DFT results

Ba2GeO2Te2 in P21/m, (010) surface, 6.4 Å film | hybrid DFT (HSE06) | ionization potential: 5.53 eV
tetragonal Ta₂VC₂Si in I4mm, #107, Vac(Si)× defect, 30-atom cell | DFT (PBEsol) | density of states within about 0.4 eV of the Fermi level: 0.418 states/eV per atom
monoclinic ordered SiSe₀.₂₅S₀.₇₅ in C2, #5 | vdW-DF2 | volume: 26.2 Å³/atom
cubic ScAgZn₂ (110) in F4̄3m, #216, 9.0 Å film | r2SCAN+SOC (remark: doubtful: it includes the strain energy of another functional's geometry) | surface energy: 1.24 J/m2